Simulation summary

| Compound | Symmetry | Functional | Remark | Result |
|---|---|---|---|---|
| Al6PAs2Sb3 | Cm | DFT (PBEsol) | - | hole effective mass (harmonic mean over directions) 0.215 m0 |
| Cd2ZrO4 | P4322 | DFT (PBEsol) | doubtful | hole effective mass (harmonic mean over directions) 1.650 m0 |
| Pb6SeS5 | P-62m | mBJ | - | hole effective mass (harmonic mean over directions) 0.175 m0 |
| SrAs2Se4 | P1 | DFT (PBEsol) | - | hole effective mass (harmonic mean over directions) 0.760 m0; GH 6.71 GPa; Hill-averaged Young's modulus 18.02 GPa; highest zone-center phonon frequency of the computed cell 271.6 1/cm; polycrystalline Poisson's ratio ν (Hill average) 0.343; longitudinal wave speed cL in a polycrystal 2.442 km s⁻¹ |